Computed values

cubic ZnSe(100)/tetragonal Hg$_{2}$GeSe$_{4}$(001)
functional: r2SCAN+rVV10 with HSE06 band edges
valence offset (film less substrate): 0.512 eV
conduction offset (film less substrate): 1.73 eV

junction between InAlN (In fraction 0.3125) and GaN, coherently strained to (0001)-oriented In$_{0.3125}$Al$_{0.6875}$N
functional: HSE06 with spin–orbit coupling
electron barrier from the first layer into the second: 0.0588 eV
theoretical second layer's gap: 2.98 eV

Au(111) on top of LaScO$_{3}$(001) (orthorhombic perovskite type)
functional: r2SCAN+rVV10
remark: this method failed a lab check: a work of adhesion's change between two substrates
work of separation: 0.860 J/m²
work of adhesion (at most twice the metal's surface energy): 0.857 J/m²
contact angle: 107 degrees

R-3m RbTbS2(0001) on Pm-3m SrTiO3(110)
functional: r2SCAN+rVV10 with HSE06 band edges
remark: 4f levels left out
valence offset (film less substrate): 2.91 eV
conduction offset (film less substrate): 2.70 eV

cubic ZnSe(110)/cubic BaSnO$_{3}$(110)
functional: r2SCAN+rVV10 with HSE06 band edges
valence offset (film less substrate): 2.74 eV
conduction offset (film less substrate): 2.49 eV

Zn0.25Cd0.75S/GaAs on Ge(110)
functional: HSE06 with spin–orbit coupling
hole barrier from the first layer into the second: -1.41 eV
theoretical first layer's gap: 2.29 eV
theoretical second layer's gap: 1.31 eV

junction between Al$_{0.1875}$Ga$_{0.8125}$As$_{0.9375}$Sb$_{0.0625}$ and GaAsP (P fraction 0.125), coherently strained to (001)-oriented AlAs
functional: HSE06 with spin–orbit coupling
electron barrier from the first layer into the second: -0.0423 eV
hole barrier from the first layer into the second: 0.0195 eV
theoretical first layer's gap: 1.39 eV
theoretical second layer's gap: 1.37 eV

Fm-3m TiN(100) on Pa-3 RuSe2(100)
functional: r2SCAN+rVV10 with HSE06 band edges
remark: this method failed a lab check: a barrier's change between two metals on one substrate
electron barrier: 0.300 eV
hole barrier: 0.927 eV

P42/nmc HfO2(101) on Fd-3m C(110), fit 2
functional: r2SCAN+rVV10
shortest distance across: 1.40 Å

BaCdPF (P4/nmm)
functional: HSE06
remark: or more
hole mass in HSE06, in the heaviest direction: 50 mₑ

hexagonal MoTe$_{2}$(0001)/orthorhombic MoO$_{3}$(100)
functional: r2SCAN+rVV10 with HSE06 band edges
valence offset (film less substrate): 2.81 eV
conduction offset (film less substrate): 0.811 eV

cubic TaIr$_{3}$(110)/tetragonal AlGaAs$_{2}$(100) [zincblende (110)]
functional: r2SCAN+rVV10
shortest distance across: 2.31 Å
interface dipole: -0.0340 eV

AuNi on amorphous ZrO2
functional: r2SCAN with HSE06 band edges
remark: a learned potential made the glass; doubtful
hole barrier: 3.31 eV

cubic PbTe(110)/orthorhombic Sb$_{2}$S$_{3}$(100)
functional: r2SCAN+rVV10
work of separation: 0.277 J/m²
shortest distance across: 2.99 Å
interface dipole: 0.00563 eV

tetragonal Ni$_{2}$B(110) contact on orthorhombic MoO$_{3}$(100)
functional: r2SCAN+rVV10 with HSE06 band edges
remark: this method failed a lab check: a barrier's change between two metals on one substrate
electron barrier: 0.261 eV
hole barrier: 2.94 eV

Ti$_{2}$GaGe$_{3}$ (C222), (201) surface plane
functional: r²SCAN
surface energy: 1.5 J/m²

TiSi$_{2}$(010) [Cmcm] contact on cubic Ca$_{3}$BiN(100)
functional: r2SCAN+rVV10 with HSE06 band edges
remark: this method failed a lab check: a barrier's change between two metals on one substrate
electron barrier: 0.754 eV

Mo0.75W0.25Te2 on PtSTe
functional: HSE06 with r2SCAN's spin-orbit shift
theoretical lower sheet's gap: 1.23 eV
theoretical upper sheet's gap: 1.33 eV

cubic ScSe(100) contact on orthorhombic Zn$_{2}$SnO$_{4}$(001) [spinel (100)]
functional: r2SCAN+rVV10 with HSE06 band edges
remark: this method failed a lab check: a barrier's change between two metals on one substrate
electron barrier: -0.197 eV
hole barrier: 3.01 eV

junction between ZnCdSe (Zn fraction 0.1875) and Zn$_{0.375}$Cd$_{0.25}$Mg$_{0.375}$S$_{0.1875}$Se$_{0.8125}$, coherently strained to (001)-oriented InP
functional: HSE06 with spin–orbit coupling
electron barrier from the first layer into the second: 0.629 eV
hole barrier from the first layer into the second: 0.355 eV
theoretical first layer's gap: 1.46 eV
theoretical second layer's gap: 2.44 eV

α-Tl(0001) contact on trigonal Hf$_{2}$N$_{2}$S(0001)
functional: r2SCAN+rVV10 with HSE06 band edges
remark: this method failed a lab check: a barrier's change between two metals on one substrate
electron barrier: -0.0926 eV
hole barrier: 1.84 eV

fluorite-type DyH$_{2}$(111)/α-Al(111)
functional: r2SCAN+rVV10
work of separation: 1.54 J/m²
shortest distance across: 2.09 Å
contact potential: -1.18 eV

RuAl(110) on top of WC-terminated W$_{2}$C(110) (ζ-Fe2N type)
functional: r2SCAN+rVV10
work of separation: 4.45 J/m²
work of adhesion (at most twice the metal's surface energy): 4.45 J/m²
contact angle: 49.7 degrees
spacing: 1.46 Å

tetragonal AgAuF$_{4}$(110)/cubic CeO$_{2}$(110)
functional: r2SCAN+rVV10 with HSE06 band edges
valence offset (film less substrate): -0.264 eV
conduction offset (film less substrate): -1.44 eV

Fm-3m K2Te(110) on Fd-3m MgAl2O4(110)
functional: r2SCAN+rVV10
work of separation: 0.773 J/m²
shortest distance across: 2.50 Å
interface dipole: -1.52 eV

orthorhombic BaZnF$_{4}$(010)/t-ZrO$_{2}$(100)
functional: r2SCAN+rVV10
work of separation: 0.926 J/m²
shortest distance across: 2.20 Å
interface dipole: -0.408 eV

ScZrN$_{2}$ (R$\bar{3}$m)
functional: r²SCAN
volume: 12 Å³ per atom

junction between GaSb and In$_{0.875}$Ga$_{0.125}$As$_{0.5}$Sb$_{0.5}$, coherently strained to (001)-oriented GaSb
functional: HSE06 with spin–orbit coupling
electron barrier from the first layer into the second: -0.589 eV
hole barrier from the first layer into the second: 0.122 eV
theoretical first layer's gap: 0.589 eV
theoretical second layer's gap: 0.122 eV

monoclinic LaNbO$_{4}$(110)/monoclinic BiVO$_{4}$(11$\bar{1}$)
functional: r2SCAN+rVV10
work of separation: 1.96 J/m²
shortest distance across: 2.32 Å
interface dipole: -1.58 eV

face-centered cubic Ag(111)/cubic MgAl$_{2}$O$_{4}$(111), lattice match 3
functional: r2SCAN+rVV10
remark: this method failed a lab check: work of separation
work of separation: 1.71 J/m²

hexagonal MoS$_{2}$(0001)/cubic ZnTe(111)B
functional: r2SCAN+rVV10
work of separation: 0.153 J/m²
shortest distance across: 2.43 Å
interface dipole: -0.898 eV

rhombohedral KLaO$_{2}$(0001)/orthorhombic AlInN$_{2}$(010) [wurtzite (10-10)]
functional: r2SCAN+rVV10 with HSE06 band edges
valence offset (film less substrate): 1.62 eV
conduction offset (film less substrate): 4.24 eV